Computed values

PBE0-D3(BJ) on r2SCAN+rVV10 geometries gives the reaction Al-O + H2O → Al-OH + H-O of one molecule with one Al-O bond in Zr$_2$Al$_2$O$_7$ in non-crystalline form (for cleavage of one typical Al–O bond of length 1.81 Å, Al center bound to 5 O, departing O bound to 1 Al and 2 Zr, angles at O of 112° and 133° to the bond) (remark: barely checked against measurements; a learned potential made the glass; other bonds change too; probably about 0.2 eV too low, to judge by coupled cluster on molecules; the search is unsure in glasses with a metal; the attacked bond doesn't fully break; a higher saddle may lie on the way) a barrier height ΔE‡ relative to the infinitely separated molecule and glass of 1.19 eV.

optB88-vdW//rev-vdW-DF2 gives the reaction CH3NCH* → CH3N* + CH* on Al/Ni-terminated NiAl(110) (remark: not checked against measurements) a reaction energy with each species adsorbed separately of -0.26 eV.

DFT-r2SCAN predicts that TaN(11-22) surface (space group P-6m2, hexagonal) (WC-type structure, 15.4 Å slab, relaxed in the 1×1 cell, cut between atomic planes 1.03 Å apart, with Ta and N outermost on both sides, for the outermost N atom) has an out-of-plane displacement Δz from the bulk site (positive outward) of -0.03 Å, an in-plane displacement from the bulk position of 0.23 Å, a q$_{Bader}$ of -1.59 e and a shortest nitrogen-tantalum distance of 1.974 Å.

DFT-r2SCAN predicts that Cu at the coincidence interface of Ru(0001) with bcc Ta(110) (one solute atom per 0.76 nm², matched at 6:5 surface cells, rotated by 19.5°, Ta strained by 0.2% and -1.8%) (remark: this method missed its lab check; an idealized interface, with no sites tried inside the Ta; the conductor would break within itself first) has a Rice-Wang change in work of separation per solute atom, solute on the Ru fracture surface (negative if embrittling) of -0.42 eV and a work of separation with solute minus that without, per area (solute on the Ru side of the fracture) of -0.09 J m-2.

rev-vdW-DF2 gives OH adsorbed on Ir(211) (remark: this method missed its lab check) an energy of formation from H$_2$O(g) and H$_2$(g) of -0.68 eV.

ωB97X-D3(BJ) gives IrF6 + AlCl3 → IrClF5 + AlCl2F (gas-phase ligand exchange) a first reactant's reacting Ir–F bond length of 1.83 Å, a Mayer bond index for the Ir-F bond that reacts in the first reactant of 0.96, a first reactant's Hirshfeld charge on iridium of 0.87 e, a d(Al–Cl) of the reacting bond in the second reactant of 2.07 Å, a Mayer's bond order for the reacting aluminum-chlorine bond in the second-listed reactant of 1.27 and an aluminum partial charge in reactant 2 (Hirshfeld scheme) of 0.54 e.

DFT-r2SCAN gives a Zn atom (neighbours O at 1.90, 1.94, 1.98 and 2.07 Å; nearest metal Zn at 2.92 Å) in amorphous In-Ga-Zn-O (In:Ga:Zn = 1:1:2) (pristine, quenched model 2) (remark: not checked against measurements; a learned potential made the glass) a Zn 1s XPS binding energy shift (initial-state approximation) referenced to the mean of all Zn sites in the defect-free film of -0.51 eV.

DFT-r2SCAN gives a free-standing 0.43 nm thick (111) film of IrAl (space group Pm-3m) (5 atomic layers, both faces Al-terminated, 300 K, current along [10-1]) (remark: not checked against measurements) a ballistic conductance normalised to width of 4.18 G₀/nm, a ballistic Landauer conductance per cross-sectional area G/A of 0.750 ×10¹⁵ S/m², a ballistic G/A as a fraction of the bulk value of 2.45 and a ratio of electrical conductivity to that of the bulk for a common constant relaxation time of 1.59.

DFT-r2SCAN predicts that a Rh$_\text{Ge}$ center in GeSi$_3$ (space group P-4m2, tetragonal) (ordered alloy) (remark: may be far off, from a poor partition) has a net atomic charge of Rh from Bader analysis, defect charge state +1 of -1.35 e, a net atomic charge of Rh from Bader analysis, defect charge state 0 of -1.38 e and a net atomic charge of Rh from Bader analysis, defect charge state -1 of -1.42 e.

optB88-vdW//rev-vdW-DF2 gives CH$_3$C* dissociation to CH$_2$C* + H* over Si-terminated HfSi(210) (lattice constants b < c < a) (remark: not checked against measurements) a reaction energy with each species adsorbed separately of 0.21 eV.

HISS predicts that low-density amorphous InGaZnO$_4$ (mass density 4.75 g/cm³) containing an F_i defect (fluoride site at q = -1, F–In bond lengths 2.09 and 2.26 Å, Fermi level at the CBM, referenced to ½F$_2$) (remark: a learned potential made the glass; not checked against measurements; one site in one model) has an energy required to form the defect in charge state -1 of -4.16 eV.

r2SCAN on r2SCAN+rVV10 geometries gives a Si atom (in SiH3; bonded to 3 H, and to O of the surface) of reacted SiH4 (split into SiH3 (on O) and H (on Al)) on clean surface of Al$_2$O$_3$ in the amorphous phase (adsorbed at an areal density of 0.90/nm²) (remark: one small patch, and a learned potential made the glass; other products may be lower) a Bader effective charge of silicon in the ground state of 2.76 e, a QTAIM charge of Si in the presence of the core hole, including the hole's charge of 2.13 e and a Bader electrons gained by the adsorbate upon core-hole creation (overestimates the charge transfer) of 0.28.

rev-vdW-DF2 predicts that the bond-breaking step that turns adsorbed Al(CH$_2$CHCH$_2$)Cl$_2$ into adsorbed Al(CH$_2$CHCH$_2$)Cl plus chlorine adatom on Al/Rh-terminated RhAl(110) has a d$_{TS}$(Al-Cl), breaking bond of 2.68 Å, a magnitude of the imaginary frequency at the transition state in the rigid-slab approximation of 43 cm^-1, a transition-state net Bader charge of the adsorbate of 0.00 e and a ZPE correction to the forward barrier of -0.01 eV.

DFT-HSE06 predicts that vacancy-mediated titanium diffusion on the hafnium sublattice in polar orthorhombic HfO$_2$ (space group Pca2$_1$, orthorhombic) (path: the lowest for long-range travel along one line, charge -4) (remark: a rival form or path lies close; not checked against measurements) has a lowest principal component of the activation elastic dipole tensor, transition state minus the orientation average of the ground state (positive if the crystal expands) of -13.1 eV, a ΔP$_2$ (ΔP$_1$ ≤ ΔP$_2$ ≤ ΔP$_3$), principal values of the saddle-point elastic dipole minus the orientation-averaged ground-state dipole, positive = expansive of -10.4 eV and a max. principal value of the migration dipole tensor, transition state minus orientational average of the ground state (> 0 for expansion) of 8.7 eV.

rev-vdW-DF2 on r2SCAN+rVV10 geometries gives the reaction Si-H + NH3 → Si-NH2 + H2 of one molecule with one Si-H bond in a-SiC:H (42 at.% H, Si$_{40}$C$_{44}$H$_{60}$) (one 1.49 Å bond chosen for a low-energy saddle point, first coordination shell 1 H + 3 C around the attacked Si and 1 Si around the leaving H) (remark: the same calculation in r2SCAN+rVV10 missed its lab check on reaction energies; the glass is a bond-switching model) a final-state energy relative to the free reactant molecule and pristine glass (by-product in the gas phase, negative if exoergic) of -0.40 eV.

harmonic transition-state theory on r2SCAN+rVV10//rev-vdW-DF2 predicts that MoOCl$_2$(ads) → MoCl$_2$(ads) + O(ads) on hexagonal MoSi$_2$(10-11) (Si termination) (remark: the same calculation in rev-vdW-DF2 missed its lab check on barriers; a bond is so stretched that an adsorbate may be little more than its pieces) has a log10 of the reverse reaction rate per site in s⁻¹ at unit coverages and 300 °C of 4.3.

RPBE//rev-vdW-DF2 gives an adlayer of atomic Cl on Rh(111) (1.01 nm² cell) a ΔE$_f$ per adsorbate at 8.9 nm^-2 vs. Cl$_2$(g), mean of -1.20 eV, a ΔE$_f$ per adsorbate at 10.9 nm^-2 vs. Cl$_2$(g), mean of -0.87 eV and a ΔE$_f$ per adsorbate at 11.9 nm^-2 vs. Cl$_2$(g), mean of -0.75 eV.

B2GP-PLYP-D3(BJ)//ωB97X-D3(BJ) gives gaseous GaMe(tBu) (name: (tert-butyl)(methyl)gallium) (remark: not checked against measurements) a vertical ionization energy of 6.64 eV, an adiabatic ionisation potential (AIP) of 5.69 eV, an E(neutral) − E(anion) with both at the neutral equilibrium geometry of 0.68 eV, an adiabatic electron affinity E$_{ea}$ of 1.07 eV and a vertical detachment energy (VDE) of the anion of 1.33 eV.

DFT-PBEsol gives vacancy-mediated nickel diffusion on the ruthenium sublattice in hcp Ru (space group P6$_3$/mmc, hexagonal) (path: the lowest for long-range travel) (remark: a rival form or path lies close; this method missed its lab check) a lowest principal component of the activation elastic dipole tensor, transition state minus the orientation average of the ground state (positive if the crystal expands) of -0.7 eV, a ΔP$_2$ (ΔP$_1$ ≤ ΔP$_2$ ≤ ΔP$_3$), principal values of the saddle-point elastic dipole minus the orientation-averaged ground-state dipole, positive = expansive of 0.1 eV and a max. principal value of the migration dipole tensor, transition state minus orientational average of the ground state (> 0 for expansion) of 11.6 eV.

r2SCAN-D4//ωB97X-D3(BJ) gives the reaction HfF$_4$(AsH$_3$)(g) + e⁻ → HfF$_3$(AsH$_3$)⁻(g, weakly bound fragment complex) + F(g) (remark: not checked against measurements) a 0 K thermochemical limit for the reaction of 6.03 eV.

ωB97X-D3(BJ) gives the ligand redistribution MoBr$_4$(g) + Si$_2$H$_6$(g) → MoHBr$_3$(g) + SiH$_3$SiH$_2$Br(g) a length of the newly formed Mo–H bond in the first product of 1.65 Å, a MBO(Mo–H) for the new bond in the first product of 0.97, a Hirshfeld charge of Mo in the first product of 0.47 e, a length of the newly formed Si–Br bond in the second product of 2.23 Å, a Mayer's bond order for the new silicon-bromine bond in the second-listed product of 1.11 and a Hirshfeld (stockholder) charge on the reaction-centre Si of the second product of 0.22 e.

transition-state theory on r2SCAN+rVV10 gives the reaction Si-H* + SiMe3(NMe2) → Si-SiMe3* + HNMe2 (SiMe3(NMe2) = (dimethylamino)trimethylsilane) on OH/H-terminated Si(100)-(2×1) (one of each per dimer, all OH on the same side of the dimer row) (1.18 nm² supercell, gas pressure 10 Pa) (remark: this method missed its lab check on sticking probabilities; with estimated vibrations) a log10 of the net rate per site in s⁻¹ at 150 °C, ignoring competing reactions of -12.2, a log10 of the net rate per site in s⁻¹ at 250 °C, ignoring competing reactions of -10.4, a log10 of the net rate per site in s⁻¹ at 350 °C, ignoring competing reactions of -9.1 and a log10 of the net rate per site in s⁻¹ at 450 °C, ignoring competing reactions of -8.1.

ωB97M-V/SMD//B3LYP-D4 predicts that the aqueous cleavage of the Si-N bond of Si(OH)3-NH2 (a cluster model of silicon nitride) by water (3 further explicit waters, in pure water, an alternative to the lowest path found, associative path) (remark: this method missed its lab check; ωB97M-V's Si-N barriers are far below those from measured etch rates) has a maximum Gibbs energy rise from the reactants or any minimum to a later transition state at 25 °C of 58.5 kJ/mol.

harmonic transition-state theory on r2SCAN+rVV10//rev-vdW-DF2 gives Al(CH$_3$)I$_2$* → Al(CH$_3$)I* + I* on Mo(110) (remark: the same calculation in rev-vdW-DF2 missed its lab check on barriers; the path may not begin at the reactant's pose) a reactive sticking coefficient at 300 °C (log10) of 0.0.